When KRbSn2O3 (R-3m) is calculated with r²SCAN (remark: doubtful: the cell and its end members may not have kept one structure), the E_mix (ref. Rb2Sn2O3 and K2Sn2O3, both R-3m) is 1.647 meV atom⁻¹.